Calculated properties

optB86b-vdW gives a bilayer of H-WSTe (S-W-Te from the bottom) in AbA BaB stacking (sites lettered from the bottom, anions in capitals) (remark: not checked against measurements; rough, as the gap is nearly or fully closed; sensitive to the choice of valence shells) an interlayer spacing between the facing atomic planes of 3.232 Å.